{"formula": "germanium", "case": "substitutional Tc, ground-state structure at each charge state q", "xc": "r2SCAN meta-GGA", "remark": "one charge would lose its carrier to a band", "E(−/0) - E_VBM [eV]": -0.07, "pressure coefficient of the energy separation from the VBM up to the (0/-1) level [meV/GPa]": -7, "pressure dependence of the (0/-1) level depth below E_C, d(E_C − E_T)/dP [meV/GPa]": 53}
{"formula": "hydroxylated wurtzite ZnO(10-10) with 3.0 on-top OH, 3.0 μ-OH and 3.0 H2O per square nanometre", "case": "O atom (in ClMoO2; bonded to Mo; one of 2 alike) of reacted MoO2Cl2 (split into ClHMoO3 (with OH from the slab, with no bond to the surface) and Cl (on Zn)), coverage 0.75 × 10¹⁴ cm⁻²", "xc": "r2SCAN ΔSCF on r2SCAN+rVV10 geometries", "remark": "its lab check passed, but had no case like this; other products may be lower", "O 1s XPS shift due to initial-state effects, measured from the substrate's own peak [eV]": 0.81}
{"formula": "non-crystalline As2Se3", "case": "reaction As-Se + HCl → As-Cl + H-Se of one molecule with one As-Se bond, product state for one 2.42 Å As–Se bond chosen for a low-energy transition state, attacked As bonded to 3 Se, leaving Se bonded to 2 As with a bond angle of 105°", "xc": "r2SCAN+rVV10", "remark": "a learned potential made the glass; the attacked bond doesn't fully break", "separation between the As under attack and the departing Se [Å]": 2.63, "As–Cl_mol distance at the attacked As [Å]": 2.52, "interatomic distance between the reacting molecule's Cl and the migrating H [Å]": 3.23, "leaving Se–transferred H separation [Å]": 1.49}
{"formula": "the reaction SiH3N(CH3)2* → SiH2N(CH3)2* + H* on Si/Ti-terminated Ti5Si3(0001)", "xc": "rev-vdW-DF2", "remark": "not checked against measurements; the program warned about an electronic state", "reaction energy with each species adsorbed separately [eV]": -1.21}
{"formula": "4H-carborundum", "case": "C–Al defect pair (C_i–Al_Si), 4H polytype, charge +3, Cs symmetry, local vibrational mode: the 3rd highest of 7 found about its light atoms", "xc": "HSE06 at r2SCAN's lattice", "remark": "further local modes may be missing; may lie within the host's longitudinal optical band", "mode frequency (harmonic) [cm^-1]": 983}
{"formula": "pristine Cu(111) after an uptake of 18.2 H atoms nm⁻²", "case": "recoil ejection of Cu from the surface, kick along the outward normal to Cu, 9 Cu-Cu and 3 Cu-H bonds to the surface, 0.85 Å below the highest atom, 0.66 nm² cell at 0 K, one trajectory at 5.688 eV recoil", "xc": "r2SCAN molecular dynamics", "F_restoring on Cu at t = 126.15 fs [eV/Å]": 0.72, "F_restoring on Cu at t = 167.95 fs [eV/Å]": 0.24}
{"formula": "unfunctionalized RuAl(110)", "case": "ordered monolayer of the carboxylic acid C7HF5O2 (R-COOH → RCOO* + ½ H2, R = pentafluorophenyl), molecular coverage 3.19 nm⁻², 2 per periodic cell", "xc": "optB88-vdW on rev-vdW-DF2 geometries", "remark": "not checked against measurements; r2SCAN+rVV10's magnetism here may be an artefact", "ΔE_rxn per molecule (vs uncoated surface + gas, negative if favourable) [eV]": -2.01}
{"formula": "NbN", "sg": "P-6m2", "case": "Ga migration by the vacancy mechanism, on Nb's site, paired with a vacancy of Nb", "xc": "RPBE on r2SCAN geometries", "remark": "the same calculation in r2SCAN missed its lab check", "diffusion activation energy at constant vacancy concentration [eV]": 2.10}